With r²SCAN, we obtain for Al2 Ce5 Ru3 (#146) a formation energy of -0.50 eV/atom.
With r2SCAN+U+rVV10 shifted to the HSE06 gap, we obtain for F6 Fe1 (#15) a refractive index at long wavelengths of 1.64, an electronic permittivity of 2.68, a refractive index at 589 nm of 1.69, a birefringence at long wavelengths of 0.296, a birefringence at 589 nm of 0.332 and a Abbe number of 12.
With r²SCAN, we obtain for Ba3Lu2OsO9 (P-3m1) an electrons per atom (filled shells, Ba 5p) of 5.9, a band centre from the Fermi level (filled shells, Ba 5p) of -11.93 eV, an electrons per atom (filled shells, Lu 5d) of 1.3, a band centre from the Fermi level (filled shells, Lu 5d) of -3.20 eV, an electrons per atom (filled shells, Lu 4f) of 14 and a band centre from the Fermi level (filled shells, Lu 4f) of -2.24 eV.
With r²SCAN, we obtain for Ba4SrMg5 (P4/mmm) a resistivity times mean free path along worst axis of 32.5 ×10⁻¹⁶ Ω m².
Calculations on N1 Ti3 (#167) with r²SCAN (remark: metallic, and in good metals electrons carry most of the heat) yield an electronic thermal conductivity by Wiedemann Franz at 300 K of 9.0 W/(m K), a bulk over shear modulus of 1.90, a longitudinal sound speed of 7.73 km/s, a transverse sound speed of 4.30 km/s, a mean sound speed of 4.79 km/s, a Debye temperature of 595 K and a minimum lattice thermal conductivity of 1.6 W/(m K).
Calculations on Fe1 Ru5 (#38) with r²SCAN yield an electrons per atom (filled shells, Fe 3d) of 6.6, a band centre from the Fermi level (filled shells, Fe 3d) of -3.17 eV, an electrons per atom (filled shells, Ru 4d) of 7.2 and a band centre from the Fermi level (filled shells, Ru 4d) of -3.28 eV.
Calculations on yttrium disulfide (YS2) (#12) with r²SCAN yield a bulk modulus of 76 GPa.
Calculations on KLiHfCl6 (P-31c) with r2SCAN+rVV10 shifted to the HSE06 gap yield an onset of direct absorption at 1 per μm of 5.79 eV, a calculated onset above band gap of 0.01 eV, an onset of direct absorption at 10 per μm of 5.82 eV, a direct absorption at 589 nm of 0.00 per μm and an efficiency of an ideal solar cell 0.5 μm thick by direct absorption of 0.0 %.
With r²SCAN, we obtain for YSc2S (R3m) a formation energy of -1.03 eV/atom.
With r²SCAN, we obtain for PbSnV2O8 (C2/m) a calculated band gap of 3.25 eV.
With r2SCAN+rVV10, we obtain for C21H18O7 (#1) an electron density of states mass of 9.9 m_e, an effective density of conduction states at 300 K of 7.8e+20 per cm³, a distance to the next conduction band of 0.93 eV, a hole mass of 13 m_e, a hole density of states mass of 8.4 m_e and an effective density of valence states at 300 K of 6.1e+20 per cm³.
Calculations on Ni8GaSb2 (C2/m) with r²SCAN yield a reflectance (450 nm) of 47 %, a reflectance (550 nm) of 56 %, a reflectance (633 nm) of 60 % and a reflectance (650 nm) of 60 %.
With r2SCAN+rVV10, we obtain for Al1 Cl8 Nb1 (#63) an electron density of states mass of 8.6 m_e, an effective density of conduction states at 300 K of 6.3e+20 per cm³, a distance to the next conduction band of 0.00 eV, a hole mass of 4.5 m_e, a hole density of states mass of 5.9 m_e and an effective density of valence states at 300 K of 3.6e+20 per cm³.
Calculations on Ir1 O6 Sr2 Zn1 (#2) with r²SCAN yield an electron density of states mass of 2.6 m_e, an effective density of conduction states at 300 K of 1.1e+20 per cm³, a distance to the next conduction band of its spin of 0.23 eV, a hole mass of 2.1 m_e, a hole density of states mass of 1.9 m_e and an effective density of valence states at 300 K of 6.7e+19 per cm³.
Calculations on Np1 Rb2 Se4 Sn1 (#10) with r2SCAN+rVV10 shifted to the HSE06 gap yield a refractive index at long wavelengths of 2.72, an electronic permittivity of 7.39, a refractive index at 589 nm of 2.65, a birefringence at long wavelengths of 0.608, a birefringence at 589 nm of 0.170 and an onset of direct absorption at 1 per μm of 1.06 eV.
Calculations on C15H13BrO3S (#4) with r2SCAN+rVV10 yield a formation energy of -0.12 eV/atom.
Calculations on S3 Ta2 (#182) with HSE06 yield a calculated band gap of 0.48 eV.
With r²SCAN, we obtain for Fe2 Ga2 V3 (#166) a states at the Fermi level per eV per atom of its element (V 3d) of 0.60, a states at the Fermi level per eV per atom of its element (Fe 3d) of 0.69, a states at the Fermi level per eV per atom of its element (Ga 4s) of 0.013 and a states at the Fermi level per eV per atom of its element (Ga 4p) of 0.17.
With r2SCAN+rVV10, we obtain for Na2 Rb1 Te4 (#15) a states at the Fermi level of 0.34 per eV per atom.
With r²SCAN, we obtain for GdRh2B2C (I4/mmm) an elastic constant (C11) of 286 GPa, an elastic constant (C12) of 182 GPa, an elastic constant (C13) of 163 GPa, an elastic constant (C33) of 312 GPa, an elastic constant (C44) of 32.9 GPa and an elastic constant (C66) of 148 GPa.
With r2SCAN shifted to the HSE06 gap + spin-orbit coupling, we obtain for Bi1 Cs2 Sb1 Sr2 (#99) a refractive index at 589 nm (across c) of 3.21 and a refractive index at 589 nm (along c) of 3.26.
Calculations on the 121Sb Mössbauer spectrum of Cr2 Mn1 O8 Sb1 (#65) with r²SCAN yield an isomer shift against InSb (Sb) of 7.98 mm/s, a quadrupole coupling (Sb) of -3.70 mm/s, a field gradient Vzz (Sb) of 8.44 ×10²¹ V/m² and a field gradient's asymmetry (Sb) of 0.48.
With r2SCAN+rVV10, we obtain for C6 Fe1 N6 Sn2 (#147) an energy above hull of 249 meV/atom, a cohesive energy of 5.58 eV/atom, a density of 3.25 g/cm³ and a formation energy with spin-orbit coupling of 0.212 eV/atom.
With r2SCAN+rVV10, we obtain for Ag2 S2 Sb1 Se1 (#36) a field gradient Vzz (Ag) of -5.41 ×10²¹ V/m², a field gradient's asymmetry (Ag) of 0.68, a field gradient Vzz (Sb) of -4.32 ×10²¹ V/m², a field gradient's asymmetry (Sb) of 0.43, a quadrupole coupling size (Sb) of 56.7 MHz and a highest NQR line (Sb) of 16.4 MHz.